| compound | symmetry | system | method | remark | result |
|---|---|---|---|---|---|
| magnesium tin oxide MgSn3O4 | - | v_Sn^0 (site 1 of 2) in a sheet, periodic cell with 32 atoms | DFT-r2SCAN | - | M_tot per cell 2 μ_B; maximum site-projected spin moment 0.113 μ_B |
| Mg-Sc-Al compound Mg4Sc5Al | P4/mmm | Sc_Al^0, vs. pure elements, 40 atoms/cell | DFT-PBEsol | - | formation enthalpy 1.39 eV |
| Mn-Pd-Co-Ni compound MnPdCo3Ni3 | Pm | - | PET-OMat-S (machine-learned potential) | - | average volume per atom 11.7 Å³/atom |
| Hf4ZrC2N3 | I4mm | - | DFT-PBEsol | - | near-Fermi-level density of states (DOS, window half-width ≈ 0.2 eV) 0.247 states/eV per atom; Voigt–Reuss–Hill shear modulus 192.7 GPa; isotropic Young's modulus in the Voigt–Reuss–Hill (VRH) scheme 465.5 GPa; elastic tensor component C11 514.2 GPa; elastic tensor component C12 179.6 GPa; elastic tensor component C13 102.4 GPa |
| calcium rhodium aluminum silicide Ca2Rh3AlSi4 | P-4m2 | v_Si^0 (site 2 of 3), periodic cell with 30 atoms | DFT-PBEsol | - | near-Fermi-level density of states (DOS, window half-width ≈ 0.4 eV) 0.515 states/eV per atom |
| ordered Sn0.5Ge0.5S0.5Se1.5 | P3m1 | S_Sn^0 (next to 3 S and 3 Se), vs. pure elements, 36 atoms/cell | HSE06+D3(BJ) | doubtful: it includes the strain energy of another functional's geometry | formation enthalpy 2.84 eV |
| ordered CaZn2In0.5Ga1.5 | C222 | Sn_Zn (site 1 of 3), 1-in-12 replacement | DFT-HSE06 | - | near-Fermi-level density of states (DOS, window half-width ≈ 0.4 eV) 0.263 states/eV per atom |
| Ba2CaB2Se2S4 | P-1 | - | DFT-r2SCAN | - | electron band mass 0.81 m_e |